DFT results

Au2TiF6 (space group P-31m) was studied in PET-MAD-S 1.6+D3(BJ) (machine-learned potential) (remark: doubtful: the cell is unstable against strain in DFT), where its c44 equals 7.42 GPa, its ν (Hill average) equals 0.440, its longitudinal sound velocity vl (polycrystalline) equals 3.591 km/s, its vt (polycrystal) equals 1.180 km/s and its Debye temperature (elastic) equals 168.5 K.